Computed values

GGA-PBEsol gives a (11-20) slab of TiNbC (P3m1, No. 156) (7.6 Å thick layer) a surface energy σ of 3.03 J/m2.
PET-MAD-S 1.6 (machine-learned potential) predicts that a (100) slab of MgZnO2 (Pmn21, No. 31) (4.9 Å thick layer) has a surface energy σ of 1.38 J/m2.
PET-MAD-S 1.6+D3(BJ) (machine-learned potential) gives a (100) slab of Ga2Al3As5 (I-4m2, No. 119) (4.1 Å thick layer) a surface energy σ of 0.76 J/m2.
PBE+D3(BJ) gives a (100) slab of BaZnAsF (P4/nmm, No. 129) (6.3 Å thick layer) (remark: doubtful: it includes the strain energy of another functional's geometry) a surface energy σ of 0.83 J/m2.
PET-OMat-S (machine-learned potential) predicts that a (100) slab of NiZnSn8 (C222, No. 21) (9.7 Å thick layer) has a surface energy σ of 0.50 J/m2.
GGA-PBEsol gives a (110) slab of Fe (Fm-3m, No. 225) (10.8 Å thick layer) (remark: doubtful) a surface energy σ of 3.62 J/m2. When Fe (Im-3m) is measured, the mean surface energy is 2.1 J/m² (generally measured just below the melting point).
PET-OMat-S (machine-learned potential) predicts that a (010) slab of SnGeTe2 (Cm, No. 8) (10.7 Å thick layer) has a surface energy σ of 0.30 J/m2.
GGA-PBEsol predicts that a (11-20) slab of LiBiO3 (R-3c, No. 167) (10.8 Å thick layer) has a surface energy σ of 1.15 J/m2.